Compound, Symmetry, System, Theory, Remark, Smallest-magnitude principal value of the ¹⁷O hyperfine tensor [MHz], ¹⁷O HFC principal value Aii (second largest in magnitude) [MHz], Oxygen-17 hyperfine interaction tensor eigenvalue farthest from zero [MHz], Core contribution to the ¹⁷O Fermi contact term [MHz]
monoclinic ZrO2, P21/c, "Hf on Zr's site next to interstitial O, charge -1, spin 1/2, about C1 symmetry, nucleus: O with 1 O at 2.04 Å, 1 Hf at 2.08 Å and 2 Zr at 2.15 to 2.21 Å, 2.04 Å from the atom with the most spin", hybrid DFT (HSE06), this charge is never the stable one, 8.99, 9.83, -183, 55.8
antiferrodistortive SrTiO3, -, "Pt substitutional on Ti (Pt_Ti), charge +1, spin 1/2, about C1 symmetry, nucleus: O with 1 Pt at 1.93 Å, 1 Ti at 2.07 Å and 3 Sr at 2.64 to 2.78 Å, 1.93 Å from the atom with the most spin", hybrid DFT (HSE06), some of the distortion may be the host's own, 11.8, 12.7, -55.8, 18.6
alpha-quartz SiO2, P3221, "Hf on Si's site next to S on O's site, charge +1, spin 1/2, about C1 symmetry, nucleus: O with 2 Si at 1.60 to 1.62 Å, 3.05 Å from the atom with the most spin, the lower in isotropic coupling's size of 2 such", hybrid DFT (HSE06), -, 1.85, 1.91, -10.4, 3.19
alpha-Al2O3, R-3c, "Ga on Al's site next to a vacancy of O, charge -1, spin 1/2, about C1 symmetry, nucleus: O with 3 Al at 1.82 to 1.91 Å and 1 Ga at 2.18 Å, 2.18 Å from the atom with the most spin", hybrid DFT (HSE06), -, -37.0, -37.1, -47.7, 2.01
monoclinic Ga2O3, -, "Pd substitutional on Ga (Pd_Ga), charge -1, spin 1, on the Ga site with 6 O at a mean 2.00 Å, about Cs symmetry, nucleus: O with 2 Ga at 1.80 to 1.89 Å and 1 Pd at 2.16 Å, 2.16 Å from the atom with the most spin, mean of 2 alike", hybrid DFT (HSE06), -, -26.8, -26.9, -53.8, 6.77
rutile GeO2, P42/mnm, "Os on Ge's site, charge +1, spin 3/2, about D2h symmetry, nucleus: O with 2 Ge at 1.90 to 1.95 Å and 1 Os at 1.93 Å, 1.93 Å from the atom with the most spin, mean of 4 alike", hybrid DFT (HSE06), the ground state is unsure, 0.02, 4.91, -14.4, 5.34
polar orthorhombic HfO2, Pca2_1, "Y–Zr complex (Y_Hf–Zr_Hf), charge +1, spin 1, about C1 symmetry, nucleus: O with 3 Hf at 2.06 to 2.30 Å and 1 O at 2.31 Å, 2.81 Å from the atom with the most spin", hybrid DFT (HSE06), the electron may be partly the host's own, 5.20, 6.15, -80.4, 24.7
zincite (ZnO), -, "Ga–N complex (Ga_Zn–N_O), charge +1, spin 1/2, about Cs symmetry, nucleus: O with 4 Zn at 1.93 to 2.00 Å, 3.31 Å from the atom with the most spin, mean of 2 alike", hybrid DFT (HSE06), -, 2.27, 2.47, -8.89, 2.97
ZrSiO4, I41/amd, "Y on Zr's site next to interstitial H, charge -1, spin 1/2, about C1 symmetry, nucleus: O with 1 Si at 1.61 Å and 2 Zr at 2.20 to 2.22 Å, 2.22 Å from the atom with the most spin", hybrid DFT (HSE06), this charge is never the stable one, 2.73, 7.56, 8.01, 0.50
rutile SnO2, P4_2/mnm, "C substitutional on O (C_O), charge +3, spin 1/2, about C1 symmetry, nucleus: O with 3 Sn at 2.04 to 2.06 Å, 2.67 Å from the atom with the most spin", hybrid DFT (HSE06), "this charge is never the stable one; a lower, rearranged state exists", -11.2, -11.8, -36.9, 6.58
hexagonal La2O3, -, "Zr–O complex (Zr_La–O_i), charge +2, spin 1/2, about C1 symmetry, nucleus: O with 4 La at 2.37 to 2.40 Å, 2.76 Å from the atom with the most spin", hybrid DFT (HSE06), -, 0.26, 0.34, -18.0, 5.13
rutile TiO2, -, "Pd substitutional on Ti (Pd_Ti), charge +1, spin 1/2, about C1 symmetry, nucleus: O with 2 Ti at 1.93 to 1.97 Å and 1 Pd at 1.96 Å, 3.89 Å from the atom with the most spin", hybrid DFT (HSE06), "a lower, rearranged state exists", 3.25, -6.35, 10.9, 0.36